{"formula": "GeSi5N8", "sg": "Pm", "case": "In substituting for Si (site 4 of 5), 1 in 10", "xc": "PBE+D3", "remark": "doubtful: the moment doesn't fit the electron count, so bands are partly filled on this k-mesh", "net spin moment of the cell [μB]": 0.667, "largest spin moment on one atom [μB]": 0.078}
{"formula": "Sc4AlInN6(010) surface", "sg": "C2/m", "case": "9.4 Å thick film", "xc": "PBEsol", "electron affinity [eV]": 2.6}
{"formula": "ordered Ga0.2Al0.8P", "sg": "Imm2", "case": "neutral Ga self-interstitial (Ga_i), 30-site supercell", "xc": "PBEsol", "largest shift of a host atom [Å]": 0.221}
{"formula": "ordered In0.5Ga0.5Se", "sg": "Cm", "case": "two-dimensional (2D) nanosheet, 1 ML", "xc": "PBE+D3(BJ)", "formation energy [eV/atom]": -0.5}